DFT results

| formula | symmetry | system | functional | remark | result |
|---|---|---|---|---|---|
| scandium trialuminide | Pm-3m, No. 221 | molybdenum on an aluminum site at a coherent twin boundary (CTB) on (111), mirror-related twin domains, vs. its bulk position | r2SCAN (VASP) | not checked against measurements | site energy (0.0 Å from the fault's middle, beside 8 Al and 4 Sc) -0.098 eV; site energy (2.3 Å from the fault's middle, beside 8 Al and 4 Sc) -0.041 eV; site energy (4.7 Å from the fault's middle, beside 8 Al and 4 Sc) 0.020 eV |
| aluminum antimonide | F-43m, No. 216 | Sb substituting for Al at an intrinsic stacking fault (ISF) on (111), charge state 0, relative to its bulk site | r2SCAN (VASP) | not checked against measurements | site energy (0.5 Å from the fault's middle towards the cation face, in hexagonal stacking) -0.189 eV; site energy (3.1 Å from the fault's middle towards the anion face, in hexagonal stacking) -0.037 eV; site energy (4.0 Å from the fault's middle towards the cation face, in cubic stacking) -0.116 eV; site energy (11.2 Å from the fault's middle towards the cation face, in cubic stacking) -0.004 eV |